Formula, System, Functional, Remark, "CN_eff (cation layer 1 from the surface, two-face average)", "CN_eff (cation layer 2 from the surface, two-face average)", "CN_eff (cation layer 3 from the surface, two-face average)"
M-phase (P21/c) Hf₀.₅Zr₀.₅O₂ (010) film with 6 layers of metal ions and vacuum on both sides, "Hf and Zr in alternate planes, with 2 × (O replaced by NH) on each face per 27 Å² cell", r2SCAN+rVV10, not checked against measurements, 5.55, 6.65, 6.7